Hf (P63/mmc), dissolved Cr; PBEsol on r2SCAN geometries (remark: the same calculation in r2SCAN missed its lab check on differences between solutes); activation energy for vacancy-mediated diffusion at equilibrium, referenced to the most stable site: 3.18 eV
W (Pm-3n), dissolved Ti; r²SCAN (remark: this method missed its lab check on differences between solutes); activation energy for vacancy-mediated diffusion at equilibrium, referenced to the most stable site: 6.85 eV
Ag (Fm-3m), dissolved Sc; optB86b-vdW on r2SCAN geometries (remark: the same calculation in r2SCAN missed its lab check on differences between solutes); activation energy for vacancy-mediated diffusion at equilibrium, referenced to the most stable site: 1.59 eV
Au (Fm-3m), dissolved Ca; r²SCAN (remark: this method missed its lab check on differences between solutes); activation energy for vacancy-mediated diffusion at equilibrium, referenced to the most stable site: 0.76 eV